Task: estimate the RPBE result for the Al-decorated bcc Mo Σ11(332)[1-10] symmetric tilt GB (solute coverage 1.07 atoms/nm²) (remark: the same calculation in r2SCAN missed its lab check).
Answer: segregation energy from its most stable site in bulk Mo (negative if bound) (most stable site) -0.12 eV